Calculated properties

Compound & Space group & Functional & Result \\
\hline
Na2Li2SnO4 & C2/m & MACE-MPA-0 (machine-learned potential) & Hill shear modulus 38.10 GPa; aggregate Young's modulus Y (VRH) 94.62 GPa; ν$_{VRH}$ 0.242; polycrystalline P-wave velocity 5.587 km/s; aggregate shear-wave velocity V$_S$ 3.260 km/s; elastic Debye temperature θ$_D$ 464.1 K \\
LaPd$_2$Al & Pmmn & PET-OMat-S (machine-learned potential) & Hill shear modulus 21.38 GPa; aggregate Young's modulus Y (VRH) 58.62 GPa; ν$_{VRH}$ 0.371; polycrystalline P-wave velocity 3.758 km/s; aggregate shear-wave velocity V$_S$ 1.702 km/s; elastic Debye temperature θ$_D$ 206.1 K \\
Pd$_2$Si$_3$ & P6$_3$/mmc & PET-OMat-S (machine-learned potential) & Hill shear modulus 35.01 GPa; aggregate Young's modulus Y (VRH) 96.52 GPa; c$_{11}$ 165.3 GPa; c$_{12}$ 121.1 GPa; c$_{13}$ 100.5 GPa; c$_{33}$ 222.2 GPa \\
In$_2$GaAl$_3$Sb$_6$ & P3m1 & PBEsol & Hill shear modulus 24.92 GPa; aggregate Young's modulus Y (VRH) 63.85 GPa; c$_{11}$ 84.50 GPa; c$_{12}$ 34.90 GPa; c$_{13}$ 24.55 GPa; c$_{33}$ 100.5 GPa \\
Pd$_7$Fe & Fm$\bar{3}$m & MACE-MPA-0 (machine-learned potential) & Hill shear modulus 64.70 GPa; aggregate Young's modulus Y (VRH) 171.1 GPa; c$_{11}$ 206.7 GPa; c$_{12}$ 136.9 GPa; c$_{44}$ 97.69 GPa; ν$_{VRH}$ 0.322 \\
TaMoGe2Si2 & C2/m & MACE-MPA-0 (machine-learned potential) & Hill shear modulus 129.3 GPa; aggregate Young's modulus Y (VRH) 311.8 GPa; ν$_{VRH}$ 0.206; polycrystalline P-wave velocity 6.284 km/s; aggregate shear-wave velocity V$_S$ 3.825 km/s; elastic Debye temperature θ$_D$ 510.3 K \\
ScAsO$_3$ & R3m & PET-MAD-S 1.6 (machine-learned potential) & Hill shear modulus 33.48 GPa; aggregate Young's modulus Y (VRH) 89.60 GPa; c$_{11}$ 186.3 GPa; c$_{12}$ 105.8 GPa; c$_{13}$ 54.40 GPa; c$_{33}$ 99.13 GPa \\
MgCu$_2$GeTe$_3$Se & Cm & PBEsol & Hill shear modulus 20.30 GPa; aggregate Young's modulus Y (VRH) 54.14 GPa; ν$_{VRH}$ 0.333; polycrystalline P-wave velocity 3.877 km/s; aggregate shear-wave velocity V$_S$ 1.939 km/s; elastic Debye temperature θ$_D$ 217.6 K \\
TaNbAs$_2$P$_2$ & Cm & r2SCAN & Hill shear modulus 109.2 GPa; aggregate Young's modulus Y (VRH) 264.3 GPa; ν$_{VRH}$ 0.211; polycrystalline P-wave velocity 6.147 km/s; aggregate shear-wave velocity V$_S$ 3.722 km/s; elastic Debye temperature θ$_D$ 475.8 K \\
SiBiSe3 & P-31m & PET-OMAD-S+D3(BJ) (machine-learned potential) & Hill shear modulus 16.41 GPa; aggregate Young's modulus Y (VRH) 42.36 GPa; c$_{11}$ 68.93 GPa; c$_{12}$ 26.20 GPa; c$_{13}$ 18.11 GPa; c$_{33}$ 48.02 GPa \\
CsZn4P2As & P4/mmm & MACE-MPA-0 (machine-learned potential) & Hill shear modulus 15.88 GPa; aggregate Young's modulus Y (VRH) 40.64 GPa; c$_{11}$ 70.06 GPa; c$_{12}$ 14.28 GPa; c$_{13}$ 18.22 GPa; c$_{33}$ 41.61 GPa \\
SrScAlTeSe$_3$ & Aem2 & PET-OMAD-S (machine-learned potential) & Hill shear modulus 13.39 GPa; aggregate Young's modulus Y (VRH) 34.80 GPa; ν$_{VRH}$ 0.299; polycrystalline P-wave velocity 3.272 km/s; aggregate shear-wave velocity V$_S$ 1.750 km/s; elastic Debye temperature θ$_D$ 190.7 K \\
Al2NP & Pmm2 & MACE-MPA-0 (machine-learned potential) & Hill shear modulus 54.85 GPa; aggregate Young's modulus Y (VRH) 142.1 GPa; ν$_{VRH}$ 0.296; H$_V$ (empirical estimate) 8.282 GPa; polycrystalline P-wave velocity 8.255 km/s; aggregate shear-wave velocity V$_S$ 4.446 km/s \\
CaTiTeO6 & P312 & SevenNet-0 (machine-learned potential) & Hill shear modulus 40.31 GPa; aggregate Young's modulus Y (VRH) 105.4 GPa; c$_{11}$ 198.1 GPa; c$_{12}$ 97.85 GPa; c$_{13}$ 49.53 GPa; c$_{33}$ 100.1 GPa \\
Ba4CaSc3Sb4 & I-42m & PET-OMat-S (machine-learned potential) & Hill shear modulus 16.10 GPa; aggregate Young's modulus Y (VRH) 40.27 GPa; maximum zone-centre phonon frequency ω$_{max}$ of the modelled cell 213.6 cm-1; ΔE$_{mix}$ vs. P4/nmm BaCaSb and P4/nmm BaScSb 25.56 meV atom⁻¹; ν$_{VRH}$ 0.251 \\
Sr2PCl & R-3m & PET-OMat-S (machine-learned potential) & Hill shear modulus 17.56 GPa; aggregate Young's modulus Y (VRH) 43.96 GPa; c$_{11}$ 64.01 GPa; c$_{12}$ 18.19 GPa; c$_{13}$ 16.43 GPa; c$_{33}$ 41.59 GPa \\
Hg4CdS5 & R3m & PET-MAD-S 1.6 (machine-learned potential) & Hill shear modulus 12.16 GPa; aggregate Young's modulus Y (VRH) 33.99 GPa; c$_{11}$ 77.09 GPa; c$_{12}$ 46.98 GPa; c$_{13}$ 41.74 GPa; c$_{33}$ 80.90 GPa \\
CdHg$_3$ZnS$_5$ & R3m & PET-OMat-S (machine-learned potential) & Hill shear modulus 18.07 GPa; aggregate Young's modulus Y (VRH) 48.66 GPa; c$_{11}$ 79.72 GPa; c$_{12}$ 38.26 GPa; c$_{13}$ 37.00 GPa; c$_{33}$ 92.92 GPa \\
Ta$_2$ZrSi$_2$C$_5$ & P3m1 & PET-MAD-S 1.6 (machine-learned potential) & Hill shear modulus 66.10 GPa; aggregate Young's modulus Y (VRH) 178.2 GPa; c$_{11}$ 342.5 GPa; c$_{12}$ 107.5 GPa; c$_{13}$ 118.0 GPa; c$_{33}$ 388.7 GPa \\
LiAgAl$_2$Te$_3$Se & Cm & PET-OMat-S (machine-learned potential) & Hill shear modulus 15.38 GPa; aggregate Young's modulus Y (VRH) 40.47 GPa; maximum zone-centre phonon frequency ω$_{max}$ of the modelled cell 361.4 cm-1; ΔE$_{mix}$ vs. I$\bar{4}$2m LiAgAl$_2$Se$_4$ and I$\bar{4}$2m LiAgAl$_2$Te$_4$ 7.224 meV atom⁻¹; ν$_{VRH}$ 0.316; polycrystalline P-wave velocity 3.560 km/s \\
SrLi$_6$F$_8$ & R$\bar{3}$ & PBEsol & Hill shear modulus 25.59 GPa; aggregate Young's modulus Y (VRH) 66.87 GPa; c$_{11}$ 99.29 GPa; c$_{12}$ 43.68 GPa; c$_{13}$ 37.28 GPa \\
AgHTe & P21/m & r2SCAN & Hill shear modulus 11.16 GPa; aggregate Young's modulus Y (VRH) 27.68 GPa; ν$_{VRH}$ 0.240; polycrystalline P-wave velocity 2.321 km/s; aggregate shear-wave velocity V$_S$ 1.357 km/s; elastic Debye temperature θ$_D$ 160.9 K \\
MgK2ZnH4F2 & I4/mmm & PET-MAD-S 1.6 (machine-learned potential) & Hill shear modulus 29.54 GPa; aggregate Young's modulus Y (VRH) 72.79 GPa; maximum zone-centre phonon frequency ω$_{max}$ of the modelled cell 1456 cm-1; ν$_{VRH}$ 0.232; polycrystalline P-wave velocity 5.495 km/s; aggregate shear-wave velocity V$_S$ 3.246 km/s \\
NaCu$_2$PSe$_4$ & I$\bar{4}$2m & PET-MAD-S 1.6+D3(BJ) (machine-learned potential) & Hill shear modulus 14.13 GPa; aggregate Young's modulus Y (VRH) 38.79 GPa; c$_{11}$ 78.83 GPa; c$_{12}$ 50.96 GPa; c$_{13}$ 45.76 GPa; c$_{33}$ 46.99 GPa \\